the Boltzmann equation for a metal (r2SCAN, scaled by Ziman's formula, with PBEsol's spin-orbit correction) run on Hf2Nb2C3 (R-3m), spin-orbit: if heavy finished: Ziman resistivity ρe-ph at T = 77 K (r²SCAN plus SOC correction, if any) = 1.93 micro-ohm cm